Computed values

Within transition-state theory on HSE06-D3(BJ)//r2SCAN+rVV10, the reaction SiH3Cl(g) → SiH2Cl* + H* (dissociative adsorption) at two neighbouring rebonded atoms at a step's foot (bare Si and bare Si) on clean 2×1-reconstructed Si(001) surface containing rebonded SB steps (4.73 nm² cell) (remark: r2SCAN+rVV10 missed its lab check on barriers; the steps were kept buckled, though a level form with spins is lower in some methods) is found to have a log10 of the reaction rate per free site in s⁻¹ from the gas at 1 Torr and 600 °C of 4.7, a log10 of the reaction rate per free site in s⁻¹ from the gas at 1 Torr and 800 °C of 4.2, a log10 of the reaction rate per free site in s⁻¹ from the gas at 1 Torr and 1000 °C of 4.0, a log10 of the rate constant in s⁻¹ from the adsorbed state at 400 °C of 11.2, a log10 of the rate constant in s⁻¹ from the adsorbed state at 600 °C of 11.4 and a log10 of the rate constant in s⁻¹ from the adsorbed state at 800 °C of 11.4.